Simulation summary

Calculations on zirconium titanium oxide (ZrTiO4) (Pmn2_1) (-0.8% equibiaxial strain in (010)) with PBEsol yield a unit-cell parameter a of 3.861 Å, a b of 6.290 Å, a unit-cell edge length c of 9.191 Å, a crystal density of 3.022 g/cm3, a ⟨dNN⟩ of 1.882 Å and a minimum first-shell coordination distance d_min of Ti of 1.795 Å. As measured, unstrained ZrTiO4 (orthorhombic, Pbcn) has a density of 5.15 g/cm³ (theoretical density from unit cell).
Calculations on ZnAl2SiO6 (P-3m1) (3 GPa) with PBE+D3(BJ) yield a unit-cell parameter a of 2.900 Å, a unit-cell edge length c of 13.60 Å, a crystal density of 4.081 g/cm3, a ⟨dNN⟩ of 1.805 Å, a minimum first-shell coordination distance d_min of Si of 1.876 Å and a longest Si bond length in the first coordination shell of 1.876 Å.